DFT results

* monoclinic Zn<sub>3</sub>N<sub>2</sub> (zinc nitride) in C2/m: PET-MAD-S 1.6 (machine-learned potential) (remark: without LO-TO splitting) highest Γ-point phonon frequency 595 cm⁻¹
* ScPt6Cu in P4/mmm: r2SCAN intrinsic resistivity at 300 K 16.7 μΩ·cm
* Si5C3 in R3m: GFN1-xTB (tight binding) volume 13.7 Å^3/atom
* rhombohedral HfNbC<sub>2</sub> in R-3m, +2% (11-20) biaxial strain: r2SCAN average v<sub>F</sub> 6.426 10⁵ m/s, direction-averaged Drude plasma frequency 5.787 eV, ⟨ρλ⟩ (orientational average) 10.35 10⁻¹⁶ Ω m², E<sub>strain</sub> 17.32 meV per atom, average in-plane stress (σ<sub>xx</sub> + σ<sub>yy</sub>)/2 (tensile > 0) 11.46 GPa